According to DFT-PBEsol, Zn2SiO4 phase III has a static relative permittivity of 6.8. As measured, Zn2SiO4 (willemite, R-3) has a static permittivity of 6.6 (ceramic, microwave frequency). At the DFT-PBEsol level, BeZn3Te4 [R3m, rhombohedral] (+4.5% shear, axes [1-100] and [0001]) shows a static relative permittivity of 10.8. At the DFT-r2SCAN level, Rb3ClIBr [Imm2, orthorhombic] shows a static relative permittivity of 5.7. At the DFT-PBEsol level, rutile SnO2 (remark: doubtful) shows a static relative permittivity of 12.5. In experiments on it, the static permittivity is 14 (cassiterite, natural mineral, dielectric-liquid separation method). At the DFT-r2SCAN level, Y2S3 [P-3m1, trigonal] shows a static relative permittivity of 20.6. At the DFT-PBEsol level, Zn2HfO4 [C2/m, monoclinic] shows a static relative permittivity of 15.7. According to DFT-PBEsol, RbMgSb [P4/nmm, tetragonal] (at 1 GPa) (remark: doubtful) has a static relative permittivity of 11.7. According to DFT-PBEsol, FrAuS [Cmcm, orthorhombic] has a static relative permittivity of 9.4. According to DFT (LDA), NaBC [P6_3/mmc, hexagonal] (+3% equibiaxial strain in (0001)) has a static relative permittivity of 12.4. According to DFT-r2SCAN, SnGe4O9 [C2, monoclinic] has a static relative permittivity of 19.4. According to DFT-r2SCAN, Pb2GeSiO8 [C2/m, monoclinic] (constrained to the Sn2GeSiO8 lattice) (remark: doubtful: a control may not isolate what it is meant to, or may not be quite as described) has a static relative permittivity of 15.9. At the DFT-r2SCAN level, Li2LaO6I [R-3, rhombohedral] (at 8 GPa) shows a static relative permittivity of 13.7. According to r2SCAN+D3(BJ)-ATM, α-RbN3 has a static relative permittivity of 5.0. According to DFT-r2SCAN, LaSF [P6_3/mmc, hexagonal] has a static relative permittivity of 20.0. At the DFT-PBEsol level, K2GeH6 [P-3m1, trigonal] (remark: doubtful) shows a static relative permittivity of 8.3. At the r2SCAN+D3(BJ)-ATM level, Li2ScGaS4 [I-4, tetragonal] shows a static relative permittivity of 7.4. According to r2SCAN+D3(BJ), SrMgCdAs2O8 [R3, rhombohedral] has a static relative permittivity of 21.4. According to DFT-PBEsol, RbSrIrH6 [F-43m, cubic] has a static relative permittivity of 9.2. At the DFT-PBEsol level, K2PtSe2 [Cmc2_1, orthorhombic] (constrained to the K2PtS2 lattice) shows a static relative permittivity of 8.5. According to DFT-r2SCAN, rock-salt SrO [Fm-3m] (-1.6% uniaxial strain along [111]) has a static relative permittivity of 16.6. As measured, unstrained SrO (cubic, Fm-3m) has a static permittivity of 13.3. At the DFT-PBEsol level, SrCaAsBr [R3m] shows a static relative permittivity of 13.4. According to DFT-PBEsol, KLiBe2As2 [P-3m1, trigonal] has a static relative permittivity of 13.5. According to r2SCAN+D3(BJ), SiO2 [I-42d, tetragonal] ([110] axis strained uniaxially by +3%) has a static relative permittivity of 3.8. Measurements on unstrained SiO2 (amorphous) find a static permittivity of 3.78 (298 K). According to r2SCAN+D3(BJ), BaBiAsO6 [P312, trigonal] has a static relative permittivity of 11.4.